Relaxed structures from a DFT study of As on Ga's site at the Ga core of the Lomer edge dislocation in GaP (F-43m)

They can include metastable forms and reference structures, such as a clean host or a free molecule. Learned potentials proposed many of the starting structures, and made any amorphous part.

The defect in the dipole's cell (AsGa279P280), relaxed in r2SCAN:
560
Lattice="19.1433 -19.3605 -1.9294 19.1434 19.3605 1.9258 0 0 15.4207" pbc="T T T"
Ga 19.162 -17.296 -0.002
P 21.182 -15.914 -0.002
P 17.376 -15.845 -0.003
Ga 19.669 -11.76 0
Ga 23.5 -11.806 -0.002
Ga 15.915 -11.674 -0.001
Ga 12.148 -11.518 0
P 25.495 -10.464 -0.003
P 21.605 -10.382 -0.001
P 10.208 -10.26 0.002
P 14.079 -10.265 0.001
P 17.824 -10.332 0.001
Ga 8.293 -6.417 -0.003
Ga 12.132 -6.428 -0.001
Ga 15.88 -6.301 -0.008
Ga 19.618 -6.224 0
Ga 23.476 -6.209 -0.002
Ga 27.395 -6.154 -0.002
Ga 31.315 -6.155 -0.002
P 10.22 -5.164 0.007
P 6.461 -5.022 0.002
P 13.947 -5.008 -0.009
P 17.673 -4.844 0.004
P 21.488 -4.829 -0.001
P 25.377 -4.78 -0.001
P 33.333 -4.778 -0.004
P 29.357 -4.714 -0.001
Ga 8.978 -1.161 0.029
Ga 11.393 -1.121 0.027
Ga 5.302 -0.785 0.007
Ga 15.116 -0.784 0.011
Ga 1.452 -0.71 0.002
Ga 18.971 -0.712 0
Ga 22.857 -0.668 -0.001
Ga 35.852 -0.667 -0.004
Ga 26.788 -0.582 -0.003
Ga 31.917 -0.581 -0.003
P 18.779 -18.642 1.925
Ga 17.595 -14.496 1.927
Ga 21.395 -14.548 1.926
P 23.407 -13.203 1.925
P 19.551 -13.123 1.927
P 15.838 -12.993 1.927
Ga 10.209 -8.969 1.926
Ga 14.075 -8.972 1.927
Ga 17.829 -8.988 1.924
Ga 21.616 -8.993 1.927
Ga 25.493 -9.034 1.928
P 8.278 -7.7 1.926
P 12.146 -7.705 1.929
P 15.944 -7.614 1.923
P 19.7 -7.59 1.928
P 23.544 -7.613 1.926
P 27.417 -7.582 1.928
Ga 10.21 -3.877 1.932
Ga 6.564 -3.71 1.929
Ga 13.851 -3.704 1.927
Ga 17.49 -3.48 1.928
Ga 21.313 -3.45 1.924
Ga 25.252 -3.372 1.924
Ga 33.455 -3.371 1.922
Ga 29.352 -3.25 1.909
P 8.451 -2.43 1.931
P 11.965 -2.424 1.912
P 4.909 -2.126 1.929
P 15.511 -2.126 1.931
P 19.302 -2.061 1.927
P 23.166 -2.033 1.925
P 35.543 -2.032 1.923
P 27.171 -1.928 1.923
P 31.535 -1.928 1.923
Ga 7.858 1.847 1.936
Ga 12.55 1.852 1.94
Ga 3.88 2.021 1.93
Ga 16.536 2.022 1.929
Ga 20.4 2.064 1.928
Ga 24.156 2.127 1.927
Ga 34.544 2.126 1.926
Ga 27.698 2.557 1.931
Ga 31.002 2.557 1.927
P 10.208 2.987 1.929
P 5.99 3.335 1.928
P 14.424 3.33 1.925
P 18.379 3.444 1.926
P 22.183 3.519 1.922
P 25.757 3.769 1.926
P 32.944 3.768 1.925
P 29.35 4.109 1.927
Ga 8.273 7.42 1.929
Ga 12.146 7.421 1.928
Ga 16.057 7.548 1.923
Ga 19.889 7.6 1.927
Ga 23.646 7.689 1.926
Ga 27.411 7.843 1.926
P 10.21 8.877 1.927
P 14.067 8.896 1.927
P 17.952 8.975 1.925
P 21.735 9.028 1.926
P 25.482 9.098 1.927
Ga 23.677 13.05 1.925
Ga 19.95 13.138 1.926
Ga 16.091 13.154 1.926
P 18.079 14.534 1.926
P 21.894 14.52 1.927
Ga 19.162 -17.296 3.853
P 21.182 -15.915 3.853
P 17.375 -15.846 3.856
Ga 19.666 -11.756 3.853
Ga 23.498 -11.808 3.852
Ga 15.913 -11.671 3.854
Ga 12.147 -11.514 3.855
P 25.495 -10.47 3.852
P 21.604 -10.382 3.853
P 10.209 -10.255 3.854
P 14.079 -10.261 3.854
P 17.82 -10.325 3.853
Ga 8.293 -6.412 3.854
Ga 12.126 -6.414 3.854
Ga 15.88 -6.302 3.854
Ga 19.613 -6.219 3.853
Ga 23.473 -6.206 3.853
Ga 27.395 -6.136 3.852
Ga 31.311 -6.136 3.852
P 10.212 -5.159 3.854
P 6.459 -5.02 3.854
P 13.955 -5.014 3.854
P 17.668 -4.839 3.854
P 21.485 -4.826 3.853
P 25.372 -4.772 3.854
P 33.334 -4.772 3.852
P 29.353 -4.675 3.852
Ga 8.994 -1.177 3.854
Ga 11.416 -1.171 3.854
Ga 5.311 -0.783 3.855
Ga 15.107 -0.778 3.854
Ga 1.454 -0.709 3.855
Ga 18.967 -0.708 3.853
Ga 22.855 -0.667 3.854
Ga 35.852 -0.665 3.851
Ga 26.772 -0.593 3.852
Ga 31.924 -0.59 3.853
P 7.422 0.518 3.854
P 12.995 0.518 3.854
P 3.514 0.673 3.856
P 16.905 0.675 3.853
P 20.785 0.719 3.854
P 24.652 0.812 3.853
P 34.051 0.808 3.852
P 28.232 1.278 3.854
P 30.467 1.279 3.851
Ga 10.209 4.464 3.854
Ga 6.154 4.722 3.855
Ga 14.262 4.721 3.853
Ga 18.166 4.81 3.854
Ga 21.966 4.865 3.853
Ga 25.658 5.086 3.854
Ga 33.045 5.085 3.853
Ga 29.351 5.352 3.853
P 8.25 5.968 3.854
P 12.168 5.968 3.853
P 16.153 6.153 3.854
P 20.008 6.236 3.853
P 23.723 6.37 3.855
P 27.42 6.567 3.854
P 31.284 6.567 3.854
Ga 10.21 10.324 3.856
Ga 14.071 10.326 3.858
Ga 17.942 10.365 3.853
Ga 21.728 10.367 3.853
Ga 25.49 10.393 3.852
P 16.017 11.749 3.854
P 23.612 11.739 3.853
P 12.147 11.778 3.859
P 19.859 11.769 3.854
Ga 18.253 15.911 3.853
Ga 22.075 15.878 3.854
P 20.263 17.3 3.854
P 18.779 -18.642 5.78
Ga 17.6 -14.493 5.781
Ga 21.397 -14.547 5.779
P 23.409 -13.204 5.781
P 19.554 -13.12 5.78
P 15.839 -12.993 5.78
Ga 10.209 -8.969 5.782
Ga 14.075 -8.972 5.781
Ga 17.829 -8.988 5.783
Ga 21.616 -8.993 5.78
Ga 25.494 -9.033 5.776
P 8.278 -7.699 5.783
P 12.146 -7.705 5.78
P 15.944 -7.613 5.785
P 19.7 -7.59 5.779
P 23.545 -7.613 5.78
P 27.417 -7.581 5.777
Ga 10.21 -3.877 5.777
Ga 6.565 -3.71 5.78
Ga 13.851 -3.704 5.781
Ga 17.491 -3.481 5.779
Ga 21.313 -3.45 5.781
Ga 25.253 -3.372 5.783
Ga 33.455 -3.37 5.78
Ga 29.352 -3.25 5.796
P 8.451 -2.43 5.777
P 11.965 -2.424 5.797
P 4.909 -2.126 5.78
P 15.511 -2.126 5.777
P 19.303 -2.061 5.779
P 23.166 -2.033 5.783
P 35.543 -2.031 5.779
P 27.171 -1.928 5.782
P 31.535 -1.928 5.782
Ga 7.858 1.847 5.773
Ga 12.549 1.852 5.769
Ga 3.88 2.021 5.781
Ga 16.536 2.022 5.778
Ga 20.399 2.065 5.781
Ga 24.156 2.127 5.778
Ga 34.543 2.126 5.779
Ga 27.698 2.557 5.777
Ga 31.001 2.557 5.775
P 10.208 2.988 5.779
P 5.99 3.335 5.782
P 14.423 3.331 5.782
P 18.378 3.445 5.783
P 22.182 3.518 5.785
P 25.757 3.768 5.781
P 32.944 3.767 5.78
P 29.35 4.108 5.779
Ga 8.274 7.417 5.78
Ga 12.147 7.417 5.78
Ga 16.06 7.544 5.785
Ga 19.891 7.601 5.78
Ga 23.648 7.693 5.781
Ga 27.413 7.847 5.781
P 10.211 8.873 5.782
P 14.07 8.889 5.783
P 17.953 8.974 5.782
P 21.736 9.03 5.781
P 25.485 9.104 5.781
Ga 19.949 13.139 5.781
Ga 23.679 13.054 5.78
Ga 16.091 13.156 5.782
P 18.079 14.535 5.781
P 21.892 14.52 5.781
Ga 19.164 -17.296 7.707
P 21.185 -15.914 7.707
P 17.378 -15.845 7.706
Ga 19.67 -11.76 7.708
Ga 23.5 -11.805 7.707
Ga 15.915 -11.674 7.707
Ga 12.148 -11.518 7.708
P 25.495 -10.464 7.707
P 21.605 -10.382 7.708
P 10.208 -10.26 7.707
P 14.079 -10.265 7.706
P 17.824 -10.332 7.706
Ga 8.293 -6.417 7.712
Ga 12.132 -6.428 7.709
Ga 15.88 -6.301 7.715
Ga 19.617 -6.224 7.707
Ga 23.476 -6.209 7.707
Ga 27.395 -6.153 7.708
Ga 31.314 -6.155 7.707
P 10.22 -5.164 7.701
P 6.461 -5.022 7.707
P 13.947 -5.008 7.717
P 17.673 -4.844 7.704
P 21.488 -4.829 7.707
P 25.377 -4.779 7.709
P 33.333 -4.777 7.706
P 29.357 -4.714 7.708
Ga 8.978 -1.161 7.679
Ga 11.393 -1.121 7.681
Ga 5.302 -0.785 7.703
Ga 15.116 -0.784 7.696
Ga 1.452 -0.71 7.709
Ga 18.971 -0.712 7.706
Ga 22.857 -0.668 7.708
Ga 35.852 -0.667 7.706
Ga 26.788 -0.582 7.708
Ga 31.917 -0.582 7.708
P 7.411 0.527 7.704
P 13.002 0.525 7.703
P 3.511 0.674 7.71
P 16.907 0.673 7.707
P 20.784 0.719 7.709
P 24.657 0.805 7.708
P 34.047 0.803 7.708
P 28.233 1.291 7.709
P 30.469 1.29 7.706
Ga 10.21 4.471 7.696
Ga 6.156 4.721 7.707
Ga 14.249 4.708 7.713
Ga 18.16 4.811 7.71
Ga 21.954 4.872 7.707
Ga 25.656 5.086 7.708
Ga 33.044 5.084 7.707
Ga 29.35 5.349 7.707
P 8.25 5.969 7.71
P 12.165 5.97 7.71
P 16.143 6.145 7.717
P 19.999 6.242 7.709
P 23.719 6.37 7.708
P 27.419 6.566 7.707
P 31.282 6.565 7.706
Ga 10.211 10.324 7.707
Ga 14.071 10.327 7.706
Ga 17.947 10.366 7.708
Ga 21.729 10.367 7.709
Ga 25.49 10.393 7.709
P 16.019 11.748 7.709
P 23.612 11.739 7.708
P 12.147 11.778 7.705
P 19.862 11.771 7.708
Ga 18.253 15.912 7.709
Ga 22.075 15.878 7.707
P 20.263 17.3 7.708
P 18.784 -18.641 9.635
Ga 17.597 -14.497 9.636
Ga 21.398 -14.548 9.635
P 23.409 -13.203 9.635
P 19.553 -13.124 9.636
P 15.839 -12.993 9.636
Ga 10.207 -8.98 9.636
Ga 14.078 -8.981 9.636
Ga 17.838 -8.998 9.634
Ga 21.618 -8.994 9.636
Ga 25.495 -9.034 9.637
P 8.274 -7.711 9.633
P 12.146 -7.717 9.633
P 15.952 -7.628 9.633
P 19.702 -7.592 9.635
P 23.546 -7.613 9.636
P 27.418 -7.581 9.638
Ga 10.199 -3.929 9.642
Ga 6.549 -3.73 9.639
Ga 17.509 -3.497 9.632
Ga 21.317 -3.453 9.634
Ga 25.254 -3.372 9.634
Ga 33.456 -3.371 9.633
Ga 29.353 -3.25 9.619
P 8.465 -2.455 9.592
P 11.962 -2.442 9.636
P 4.916 -2.125 9.635
P 15.527 -2.133 9.622
P 19.306 -2.062 9.635
P 23.167 -2.033 9.635
P 35.546 -2.031 9.634
P 27.172 -1.928 9.634
P 31.536 -1.928 9.634
Ga 12.508 1.848 9.605
Ga 7.87 1.856 9.613
Ga 3.884 2.022 9.634
Ga 16.533 2.017 9.631
Ga 20.397 2.064 9.636
Ga 24.154 2.128 9.637
Ga 34.545 2.126 9.636
Ga 27.698 2.557 9.641
Ga 31.002 2.557 9.637
P 10.203 2.995 9.632
P 5.996 3.335 9.639
P 18.374 3.443 9.638
P 22.179 3.519 9.631
P 25.756 3.768 9.635
P 32.944 3.767 9.634
P 29.35 4.108 9.636
Ga 8.274 7.421 9.635
Ga 12.144 7.423 9.635
Ga 16.059 7.553 9.637
Ga 19.889 7.601 9.637
Ga 23.646 7.689 9.635
Ga 27.411 7.843 9.634
P 10.209 8.878 9.637
P 14.066 8.897 9.638
P 17.953 8.978 9.637
P 21.735 9.029 9.636
P 25.482 9.098 9.634
Ga 19.95 13.139 9.636
Ga 23.677 13.05 9.636
Ga 16.091 13.155 9.636
P 18.079 14.535 9.636
P 21.895 14.52 9.635
Ga 13.895 -3.728 9.666
P 14.406 3.308 9.654
Ga 19.164 -17.296 11.564
P 21.185 -15.914 11.563
P 17.377 -15.845 11.566
Ga 19.67 -11.761 11.563
Ga 23.5 -11.808 11.563
Ga 15.916 -11.675 11.564
Ga 12.148 -11.52 11.565
P 25.496 -10.47 11.562
P 21.606 -10.383 11.563
P 10.208 -10.262 11.565
P 14.08 -10.267 11.564
P 17.825 -10.333 11.564
Ga 8.282 -6.439 11.565
Ga 12.13 -6.448 11.564
Ga 15.904 -6.327 11.564
Ga 19.621 -6.227 11.564
Ga 23.477 -6.207 11.563
Ga 27.397 -6.136 11.563
Ga 31.311 -6.135 11.563
P 10.212 -5.191 11.565
P 13.965 -5.052 11.564
P 6.46 -5.03 11.565
P 17.676 -4.846 11.564
P 21.488 -4.828 11.563
P 25.374 -4.773 11.564
P 33.335 -4.772 11.562
P 29.354 -4.675 11.563
Ga 8.779 -1.307 11.564
As 11.434 -1.247 11.565
Ga 5.298 -0.794 11.565
Ga 15.172 -0.837 11.565
Ga 1.457 -0.711 11.566
Ga 18.973 -0.717 11.564
Ga 22.854 -0.668 11.564
Ga 35.855 -0.665 11.561
Ga 26.77 -0.593 11.563
Ga 31.926 -0.589 11.563
P 12.989 0.472 11.565
P 7.449 0.552 11.565
P 3.522 0.68 11.566
P 16.902 0.681 11.563
P 20.782 0.72 11.565
P 24.649 0.814 11.563
P 34.054 0.809 11.562
P 28.232 1.277 11.565
P 30.467 1.279 11.561
Ga 10.21 4.472 11.564
Ga 6.157 4.723 11.565
Ga 14.256 4.722 11.564
Ga 18.163 4.81 11.564
Ga 21.964 4.865 11.563
Ga 25.657 5.085 11.563
Ga 33.045 5.084 11.562
Ga 29.351 5.352 11.562
P 8.252 5.97 11.564
P 12.166 5.971 11.564
P 16.149 6.151 11.564
P 20.006 6.235 11.563
P 23.721 6.369 11.563
P 27.419 6.566 11.562
P 31.284 6.566 11.562
Ga 10.21 10.325 11.566
Ga 14.069 10.328 11.568
Ga 17.943 10.368 11.564
Ga 21.726 10.365 11.564
Ga 25.484 10.384 11.562
P 23.61 11.736 11.562
P 12.147 11.779 11.569
P 16.017 11.75 11.565
P 19.86 11.771 11.564
Ga 18.255 15.911 11.564
Ga 22.076 15.874 11.563
P 20.268 17.3 11.564
P 18.779 -18.641 13.491
Ga 17.601 -14.493 13.492
Ga 21.397 -14.548 13.492
P 23.409 -13.204 13.49
P 19.555 -13.121 13.492
P 15.839 -12.994 13.492
Ga 10.208 -8.98 13.494
Ga 14.079 -8.981 13.492
Ga 17.838 -8.998 13.493
Ga 21.618 -8.995 13.492
Ga 25.495 -9.034 13.488
P 8.274 -7.712 13.496
P 12.146 -7.717 13.496
P 15.952 -7.628 13.495
P 19.702 -7.592 13.493
P 23.546 -7.614 13.491
P 27.418 -7.581 13.488
Ga 10.199 -3.929 13.487
Ga 6.549 -3.73 13.491
Ga 13.895 -3.728 13.463
Ga 17.51 -3.498 13.496
Ga 21.318 -3.454 13.493
Ga 25.254 -3.372 13.494
Ga 33.456 -3.37 13.491
Ga 29.353 -3.25 13.508
P 8.466 -2.455 13.536
P 11.962 -2.442 13.494
P 4.916 -2.125 13.496
P 15.528 -2.134 13.506
P 19.307 -2.063 13.492
P 23.167 -2.034 13.494
P 35.546 -2.031 13.489
P 27.171 -1.928 13.492
P 31.536 -1.927 13.492
Ga 12.507 1.849 13.525
Ga 7.87 1.857 13.517
Ga 3.884 2.022 13.498
Ga 16.533 2.018 13.495
Ga 20.396 2.064 13.492
Ga 24.154 2.128 13.489
Ga 34.545 2.126 13.489
Ga 27.698 2.557 13.487
Ga 31.001 2.557 13.485
P 10.202 2.997 13.497
P 5.996 3.335 13.492
P 14.406 3.308 13.474
P 18.372 3.444 13.492
P 22.179 3.519 13.495
P 25.756 3.768 13.491
P 32.944 3.767 13.49
P 29.35 4.109 13.489
Ga 8.275 7.418 13.494
Ga 12.145 7.419 13.494
Ga 16.061 7.549 13.492
Ga 19.889 7.6 13.49
Ga 23.645 7.688 13.492
Ga 27.411 7.842 13.491
P 10.21 8.875 13.492
P 14.069 8.89 13.493
P 17.953 8.977 13.489
P 21.735 9.028 13.491
P 25.482 9.098 13.491
Ga 23.672 13.045 13.491
Ga 19.949 13.138 13.492
Ga 16.091 13.156 13.492
P 18.08 14.535 13.492
P 21.894 14.52 13.491
P 7.411 0.527 15.425
P 13.002 0.526 15.426
P 3.511 0.675 15.422
P 16.907 0.673 15.42
P 20.784 0.72 15.42
P 24.657 0.805 15.418
P 34.047 0.803 15.418
P 28.233 1.292 15.42
P 30.469 1.291 15.416
Ga 10.21 4.47 15.435
Ga 6.156 4.721 15.424
Ga 14.249 4.708 15.415
Ga 18.16 4.811 15.42
Ga 21.954 4.871 15.419
Ga 25.655 5.085 15.419
Ga 33.045 5.084 15.418
Ga 29.35 5.349 15.418
P 8.25 5.969 15.421
P 12.166 5.97 15.42
P 16.143 6.145 15.414
P 19.999 6.241 15.418
P 23.718 6.369 15.419
P 27.419 6.565 15.419
P 31.282 6.564 15.419
Ga 10.211 10.324 15.419
Ga 14.071 10.327 15.417
Ga 17.946 10.365 15.418
Ga 21.726 10.364 15.419
Ga 25.484 10.384 15.42
P 16.019 11.748 15.419
P 23.61 11.735 15.419
P 12.147 11.779 15.416
P 19.861 11.77 15.419
Ga 18.255 15.911 15.42
Ga 22.076 15.874 15.42
P 20.268 17.3 15.419
